SrTeO$_{3}$ (No. 148) / r2SCAN / shear elastic modulus 14 GPa / elastic modulus (E) 37 GPa
AgInGeS₄ (I4̄, #82) / r2SCAN+rVV10 / shear elastic modulus 14 GPa / elastic modulus (E) 37 GPa
SrMgAg2 (Pna21) / r2SCAN / shear elastic modulus 15 GPa / elastic modulus (E) 41 GPa
alpha-LiIO$_{3}$ / r2SCAN+U / shear elastic modulus 24 GPa / elastic modulus (E) 59 GPa [measured: shear modulus 22.53 GPa (hexagonal, 298 K, Hill average of single-crystal elastic constants), Young's modulus 55 GPa]
Cu$_{2}$ZnGeSeS$_{3}$ (No. 8) / r2SCAN / shear elastic modulus 35 GPa / elastic modulus (E) 92 GPa
CdSbS$_{2}$Cl (No. 62) / r2SCAN+rVV10 / shear elastic modulus 20 GPa / elastic modulus (E) 52 GPa
pyrochlore Sm$_{2}$Ti$_{2}$O$_{7}$ / PBEsol / shear elastic modulus 104 GPa / elastic modulus (E) 265 GPa
Y2Ni3 (Cmce) / r2SCAN / shear elastic modulus 27 GPa / elastic modulus (E) 76 GPa
AgIn5Se8 (P-42m) / r2SCAN+rVV10 / shear elastic modulus 15 GPa / elastic modulus (E) 40 GPa
Sr$_{8}$V$_{6}$O$_{19}$ (No. 5) / r2SCAN+U / shear elastic modulus 80 GPa / elastic modulus (E) 203 GPa
Ti3CN2 (P-3m1) / r2SCAN / shear elastic modulus 206 GPa / elastic modulus (E) 499 GPa
LiNbO3-type ZnGeO3 (R3c) / r2SCAN+rVV10 / shear elastic modulus 118 GPa / elastic modulus (E) 302 GPa
Y5Cu2Te2 (Cmce) / r2SCAN+rVV10 / shear elastic modulus 25 GPa / elastic modulus (E) 67 GPa
CsLuCdTe$_{3}$ (No. 63) / r2SCAN+rVV10 / shear elastic modulus 15 GPa / elastic modulus (E) 38 GPa
TlAgCdTe3 (Cm) / r2SCAN+rVV10 / shear elastic modulus 12 GPa / elastic modulus (E) 33 GPa
SbTeSe (No. 12) / r2SCAN+rVV10 / shear elastic modulus 13 GPa / elastic modulus (E) 34 GPa
LiNiNbO$_{4}$ (No. 91) / r2SCAN+U / shear elastic modulus 53 GPa / elastic modulus (E) 138 GPa
Sb$_{4}$O$_{5}$Cl$_{2}$ (No. 14) / r2SCAN+rVV10 / shear elastic modulus 18 GPa / elastic modulus (E) 48 GPa
Ba$_{3}$MgTl (No. 63) / r2SCAN+rVV10 / shear elastic modulus 10 GPa / elastic modulus (E) 25 GPa
post-perovskite CaRhO$_{3}$ / r2SCAN / shear elastic modulus 85 GPa / elastic modulus (E) 219 GPa
Nd$_{11}$Ru$_{4}$In$_{9}$ (No. 65) / r2SCAN / shear elastic modulus 27 GPa / elastic modulus (E) 71 GPa
Pb15TiO17 (Pmm2) / r2SCAN / shear elastic modulus 18 GPa / elastic modulus (E) 46 GPa
LiCaCrF$_{6}$ (No. 163) / r2SCAN+U / shear elastic modulus 34 GPa / elastic modulus (E) 88 GPa
ω-WB$_{2}$ / r2SCAN / shear elastic modulus 238 GPa / elastic modulus (E) 578 GPa
LaInO (No. 129) / r2SCAN / shear elastic modulus 18 GPa / elastic modulus (E) 48 GPa
La$_{2}$ZrS$_{5}$ (No. 62) / r2SCAN / shear elastic modulus 40 GPa / elastic modulus (E) 102 GPa
RhHgTl$_{3}$ (No. 221) / r2SCAN+rVV10 / shear elastic modulus 21 GPa / elastic modulus (E) 57 GPa
antiperovskite Sr3SbN (Pm-3m) / r2SCAN+rVV10 / shear elastic modulus 43 GPa / elastic modulus (E) 101 GPa
Sc3Ir2Cu (P-3m1) / r2SCAN / shear elastic modulus 56 GPa / elastic modulus (E) 149 GPa
Ti2CuSi4 (Cmcm) / r2SCAN / shear elastic modulus 109 GPa / elastic modulus (E) 260 GPa
Zn2TeS (Cm) / r2SCAN / shear elastic modulus 30 GPa / elastic modulus (E) 77 GPa
Mn$_{2}$Pd$_{4}$InSb (No. 166) / r2SCAN / shear elastic modulus 29 GPa / elastic modulus (E) 82 GPa